NiHf2Si2 (space group P4/mbm), (100) surface plane, d_slab = 12.3 Å by vdW-DF-cx -> electronic density of states near the Fermi level (within about 0.2 eV) 0.450 states/eV per atom
Pt2Ag3, (110) film, about 9 Å thick ({210} on the underlying cubic axes) by rev-vdW-DF2 -> electronic density of states near the Fermi level (within about 0.2 eV) 0.588 states/eV per atom
NiPt2 (space group I4_1/amd), (001) surface plane, d_slab = 11.4 Å by r²SCAN+rVV10 -> electronic density of states near the Fermi level (within about 0.2 eV) 1.051 states/eV per atom, spin polarisation near the Fermi level -58.06 %, largest single-site spin moment (m_max) 1.059 Bohr magnetons
AlInLa (space group P-6m2), (11-20) surface plane, d_slab = 11.9 Å by HSE06 -> electronic density of states near the Fermi level (within about 0.2 eV) 0.455 states/eV per atom
Ni3PdB2 (space group Fmm2), (110) surface plane, d_slab = 3.7 Å by HSE06 (remark: doubtful: the cells may differ in a second way, such as a distortion that only some of them made, so their differences needn't come from the stated change) -> electronic density of states near the Fermi level (within about 0.2 eV) 0.449 states/eV per atom
CrNb4Si3 (space group I4/mcm), (101) surface plane, d_slab = 4.4 Å by r2SCAN -> electronic density of states near the Fermi level (within about 0.2 eV) 0.688 states/eV per atom
Mg2Ag3In (space group Cmmm), (010) surface, 13.9 Å film by PBEsol -> electronic density of states near the Fermi level (within about 0.2 eV) 0.330 states/eV per atom
IrPt2 (space group P-3m1), (10-10) surface, 12.0 Å film by LDA -> electronic density of states near the Fermi level (within about 0.2 eV) 1.558 states/eV per atom